Computed values

## Sr2PdGa3 (Pmm2, orthorhombic)
r²SCAN results
C_abs/V of a small sphere in water (400–700 nm): 28 μm²/μm³
C_abs/V of a small sphere in water (700–1350 nm): 7.1 μm²/μm³

## Y2Ga7 (P-3m1, trigonal)
r²SCAN results
C_abs/V of a small sphere in water (400–700 nm): 10 μm²/μm³
C_abs/V of a small sphere in water (700–1350 nm): 3.0 μm²/μm³

## MgHfZn6 (Amm2, orthorhombic)
r²SCAN results
C_abs/V of a small sphere in water (400–700 nm): 12 μm²/μm³
C_abs/V of a small sphere in water (700–1350 nm): 4.6 μm²/μm³

## Cu6InO8 (Fm-3m)
r²SCAN results
C_abs/V of a small sphere in water (400–700 nm): 16 μm²/μm³
C_abs/V of a small sphere in water (700–1350 nm): 10 μm²/μm³

## Zr6CO2N3 (C2/m, monoclinic)
r²SCAN results
C_abs/V of a small sphere in water (400–700 nm): 37 μm²/μm³
C_abs/V of a small sphere in water (700–1350 nm): 2.6 μm²/μm³

## Sc4RhAgGa2 (R-3m, rhombohedral)
r²SCAN results
C_abs/V of a small sphere in water (400–700 nm): 17 μm²/μm³
C_abs/V of a small sphere in water (700–1350 nm): 9.8 μm²/μm³

## Mg6Cu2Al (Immm, orthorhombic)
r²SCAN results
C_abs/V of a small sphere in water (400–700 nm): 8.2 μm²/μm³
C_abs/V of a small sphere in water (700–1350 nm): 1.8 μm²/μm³

## NaAuP (C2/m, monoclinic)
r²SCAN results
C_abs/V of a small sphere in water (400–700 nm): 14 μm²/μm³
C_abs/V of a small sphere in water (700–1350 nm): 3.5 μm²/μm³

## NiCu3Al2 (Cmmm, orthorhombic)
r²SCAN results
C_abs/V of a small sphere in water (400–700 nm): 19 μm²/μm³
C_abs/V of a small sphere in water (700–1350 nm): 5.7 μm²/μm³

## PdSiTe4 (C2/m)
r2SCAN+rVV10 results
C_abs/V of a small sphere in water (400–700 nm): 17 μm²/μm³
C_abs/V of a small sphere in water (700–1350 nm): 3.5 μm²/μm³

## HfZrNbPd (P4mm, tetragonal)
r²SCAN results
C_abs/V of a small sphere in water (400–700 nm): 17 μm²/μm³
C_abs/V of a small sphere in water (700–1350 nm): 4.1 μm²/μm³

## ScGeTe3 (P2_1/m, monoclinic)
r2SCAN+rVV10 results
C_abs/V of a small sphere in water (400–700 nm): 8.9 μm²/μm³
C_abs/V of a small sphere in water (700–1350 nm): 5.7 μm²/μm³

## Pd2Au2In (C2/m, monoclinic)
r²SCAN results
C_abs/V of a small sphere in water (400–700 nm): 25 μm²/μm³
C_abs/V of a small sphere in water (700–1350 nm): 5.3 μm²/μm³

## CaIrP (Pmc21)
r²SCAN results
C_abs/V of a small sphere in water (400–700 nm): 15 μm²/μm³
C_abs/V of a small sphere in water (700–1350 nm): 5.8 μm²/μm³

## Nb3FeB7 (Cmcm, orthorhombic)
r²SCAN results
C_abs/V of a small sphere in water (400–700 nm): 15 μm²/μm³
C_abs/V of a small sphere in water (700–1350 nm): 3.4 μm²/μm³

## Rh5Pd (P4/mmm, tetragonal)
r²SCAN results
C_abs/V of a small sphere in water (400–700 nm): 6.7 μm²/μm³
C_abs/V of a small sphere in water (700–1350 nm): 1.4 μm²/μm³

## Sr4CuAu3 (Pmm2, orthorhombic)
r²SCAN results
C_abs/V of a small sphere in water (400–700 nm): 37 μm²/μm³
C_abs/V of a small sphere in water (700–1350 nm): 8.4 μm²/μm³

## Fe2NiAu (P4/mmm)
r²SCAN results
C_abs/V of a small sphere in water (400–700 nm): 16 μm²/μm³
C_abs/V of a small sphere in water (700–1350 nm): 5.1 μm²/μm³

## Sc6PTe3Se2 (C2/m)
r²SCAN results
C_abs/V of a small sphere in water (400–700 nm): 16 μm²/μm³
C_abs/V of a small sphere in water (700–1350 nm): 10 μm²/μm³

## La2Pd5Pt (Pbam, orthorhombic)
r²SCAN results
C_abs/V of a small sphere in water (400–700 nm): 8.7 μm²/μm³
C_abs/V of a small sphere in water (700–1350 nm): 6.2 μm²/μm³

## Mg2ZnGa9 (P4/mmm, tetragonal)
r²SCAN results
C_abs/V of a small sphere in water (400–700 nm): 3.0 μm²/μm³
C_abs/V of a small sphere in water (700–1350 nm): 0.71 μm²/μm³

## LaMgAl (Imma, orthorhombic)
r²SCAN results
C_abs/V of a small sphere in water (400–700 nm): 16 μm²/μm³
C_abs/V of a small sphere in water (700–1350 nm): 4.0 μm²/μm³

## A15 Zr3Au (Pm-3n, cubic)
r²SCAN results
C_abs/V of a small sphere in water (400–700 nm): 15 μm²/μm³
C_abs/V of a small sphere in water (700–1350 nm): 3.1 μm²/μm³

## ScPtCuAu (I-4m2, tetragonal)
r²SCAN results
C_abs/V of a small sphere in water (400–700 nm): 12 μm²/μm³
C_abs/V of a small sphere in water (700–1350 nm): 5.1 μm²/μm³